Simulation summary

TiTa2Al9 (#69) (+1% (001) biaxial strain) was studied in PBE, where its DOS near EF (about ±0.4 eV) equals 0.267 states/eV per atom.
C14 Laves phase TiCr2 was studied in PBE (remark: doubtful), where its DOS near EF (about ±0.4 eV) equals 0.794 states/eV per atom.
Within PBE, ordered CoGe0.25Si0.75 (#4) (remark: doubtful) is found to have a DOS near EF (about ±0.4 eV) of 0.379 states/eV per atom.
Ti8C5 (R-3m) was studied in LDA, where its DOS near EF (about ±0.4 eV) equals 0.518 states/eV per atom.
ordered NiGe0.5Si0.5 (#11) (-2% (001) biaxial strain) was studied in PBE, where its DOS near EF (about ±0.4 eV) equals 0.305 states/eV per atom.
Li2FeNi3O8 (R-3m) (+2.25% biaxial strain in the (0001) plane, other dimensions held) was studied in LDA, where its DOS near EF (about ±0.4 eV) equals 0.493 states/eV per atom, its spin polarisation of the electronic states near the Fermi level equals -53.45 %, its largest local magnetic moment (spin contribution) equals 1.199 Bohr magnetons, its elastic strain energy equals 9.120 meV/atom and its mean in-plane stress σ∥ (positive = tensile) equals 7.520 GPa.
YTaAg2Cu8 (#160) (+1% (0001) biaxial strain) was studied in r2SCAN, where its DOS near EF (about ±0.4 eV) equals 0.417 states/eV per atom, its elastic strain energy equals 2.163 meV/atom and its mean in-plane stress σ∥ (positive = tensile) equals 2.555 GPa.
ordered W0.25Mo0.75S0.25Te1.75 (#6) was studied in LAK, where its DOS near EF (about ±0.4 eV) equals 0.248 states/eV per atom.
Within PBEsol, Ti8Al4CN3 (P-3m1) (+1% biaxial strain in the (0001) plane) is found to have a DOS near EF (about ±0.4 eV) of 0.446 states/eV per atom, an elastic strain energy of 2.533 meV/atom and a mean in-plane stress σ∥ (positive = tensile) of 3.136 GPa.
ScB5P6 (Amm2) (on the lattice of AlB5P6) was studied in r2SCAN+D3(BJ)+SOC, where its DOS near EF (about ±0.4 eV) equals 0.139 states/eV per atom.
W3TaS2Se6 (#6) was studied in PBE, where its DOS near EF (about ±0.4 eV) equals 0.236 states/eV per atom.
Within PBE, CoAuAs2S2 (#4) (+3% equibiaxial strain in (010), other strain components zero) is found to have a DOS near EF (about ±0.4 eV) of 0.550 states/eV per atom, an elastic strain energy of 20.65 meV/atom and a mean in-plane stress σ∥ (positive = tensile) of 5.893 GPa.
Within MS2, MnPt5Ni6 (P4/mmm) is found to have a DOS near EF (about ±0.4 eV) of 0.857 states/eV per atom, a spin polarisation of the electronic states near the Fermi level of -32.54 % and a largest local magnetic moment (spin contribution) of 3.591 Bohr magnetons.
Within PBE, pyrite-type iron diselenide (remark: doubtful) is found to have a DOS near EF (about ±0.4 eV) of 0.182 states/eV per atom.
Within PBEsol, Ru2PtNiGe4 (#6) (+2% [100] uniaxial strain, lateral dimensions fixed) is found to have a DOS near EF (about ±0.4 eV) of 0.443 states/eV per atom, an elastic strain energy of 5.021 meV/atom and an axial stress under uniaxial loading (tensile positive) of 5.545 GPa.
Within PBEsol, CoNi3Ge2Si2 (Pmm2) is found to have a DOS near EF (about ±0.4 eV) of 0.368 states/eV per atom.
WTiO4 (#47) was studied in PBEsol, where its DOS near EF (about ±0.4 eV) equals 0.451 states/eV per atom.
VW2MoS8 (#156) (at a pressure of 1 GPa) was studied in PBE+D3(BJ), where its DOS near EF (about ±0.4 eV) equals 0.156 states/eV per atom, its spin polarisation of the electronic states near the Fermi level equals -23.05 % and its largest local magnetic moment (spin contribution) equals 0.689 Bohr magnetons.
Within LDA, μ-Nb6Co7 (R-3m) is found to have a DOS near EF (about ±0.4 eV) of 1.276 states/eV per atom and a largest local magnetic moment (spin contribution) of 0.000 Bohr magnetons.
Within AM05, Nb2TiVS8 (#8) is found to have a DOS near EF (about ±0.4 eV) of 0.483 states/eV per atom, a spin polarisation of the electronic states near the Fermi level of 11.33 % and a largest local magnetic moment (spin contribution) of 0.555 Bohr magnetons.
RuMoSi4 (Cmme) was studied in PBE, where its DOS near EF (about ±0.4 eV) equals 0.185 states/eV per atom.
K4Pd3AuPb4 (#21) was studied in PBE, where its DOS near EF (about ±0.4 eV) equals 0.368 states/eV per atom.
Mo2CrN3 (R-3) was studied in PBEsol, where its DOS near EF (about ±0.4 eV) equals 0.598 states/eV per atom, its spin polarisation of the electronic states near the Fermi level equals 5.04 % and its largest local magnetic moment (spin contribution) equals 0.442 Bohr magnetons.
Cu6SbAsSe8 (#38) (+0.75% (001) biaxial strain) was studied in PBEsol, where its DOS near EF (about ±0.4 eV) equals 0.394 states/eV per atom, its elastic strain energy equals 0.502 meV/atom and its mean in-plane stress σ∥ (positive = tensile) equals 0.496 GPa.